First-principles data

## ordered HfTa0.5Nb0.5B4 in Pmmm, orthorhombic
SevenNet-0 (machine-learned potential) results
formation energy: -0.9 eV/atom

## InAlNSb in R3m, rhombohedral
PBE results
bulk modulus: 61 GPa

## GaS in R-3m, rhombohedral, two-dimensional (2D) nanosheet, N = 3 layers
r2SCAN+rVV10 results
electron affinity: 3.8 eV

## InGaS2 in Pmn21
WC results
remark: doubtful: it includes the strain energy of another functional's geometry
formation energy: -0.6 eV/atom

## TiW2Se3Te3, two-dimensional (2D) nanosheet
PBEsol results
mean distance to the nearest neighbour: 2.592 Å
height between the outermost atoms: 3.424 Å
lattice constant a: 5.979 Å
mean distance from Ti to its 6 nearest neighbours: 2.646 Å
mean distance from W to its 6 nearest neighbours: 2.623 Å

## ordered Sr0.25Ca0.75Mg2 in P3m1, trigonal
PET-MAD-S 1.6 (machine-learned potential) results
volume: 30 Å³/atom

## HfSeTe in P3m1, trigonal, neutral O interstitial defect, calculated in a cell of 27 atoms
PBE+D3(BJ) results
largest shift of a host atom: 1.021 Å

## Cu2Bi2Al2S3Cl8 in P6_3/m, hexagonal, two-dimensional (2D) nanosheet, N = 2 layers
PET-OMat-S+D3(BJ) (machine-learned potential) results
cleavage energy: 0.2 J/m2